First-principles data

Q: What does DD-PBE0 give for fluorine substituting for oxygen in amorphous indium zinc oxide with In:Zn = 1:2 (at an O site originally bonded to Zn at 1.95 Å, In at 2.15 Å, In at 2.23 Å, Zn at 2.46 Å, In at 2.48 Å) (remark: a learned potential made the glass; not checked against measurements; one site in one model)?
A: The reaction energy for filling the oxygen vacancy with ½F2 (charge state 0 → +1, Fermi level at the CBM, negative if favorable) is -5.15 eV and the reaction energy for filling the oxygen vacancy with ½F2 (charge state +2 → +1, Fermi level at the CBM, negative if favorable) is -4.03 eV.